Simulation summary

Ti3Mo3B4 (space group Amm2), (001) surface by r²SCAN → surface energy σ 3.37 J m-2
(110) triclinic Zr23S32 surface (space group P1, No. 1) by r²SCAN → surface energy σ 0.68 J m-2
LiAlTiO4 (space group P4322), (110) surface by r²SCAN → surface energy σ 1.22 J m-2
Fe3Rh (space group P4/mmm), (201) surface by r²SCAN → surface energy σ 2.61 J m-2
SrLaMgRuO6 (space group Pc), (001) surface by r²SCAN (remark: may be polar) → surface energy σ 1.45 J m-2
(103) tetragonal Fe2Co surface (space group I4/mmm, No. 139) by r²SCAN → surface energy σ 2.68 J m-2
(211) tetragonal BaLa2Se4 surface (space group I-42d, No. 122) by r²SCAN → surface energy σ 0.61 J m-2
(010) orthorhombic ScAl3N4 surface (space group Amm2, No. 38) by r²SCAN → surface energy σ 2.15 J m-2